ZnGa2O4 spinel; r2SCAN; formation energy per atom: -2.0 eV per atom
fluorite-type LaH2 [Fm-3m]; PET-MAD (a learned potential that was trained on r2SCAN), at its own relaxed structure and not DFT's; formation energy per atom: -0.7 eV per atom; vs lab value: formation enthalpy = -49.7 kcal/mol (dissociation pressure)
hexagonal FeGe [P6/mmm]; HSE06+D3; formation energy per atom: 0.0 eV per atom
orthorhombic LaGaO3; MS2; formation energy per atom: -2.8 eV per atom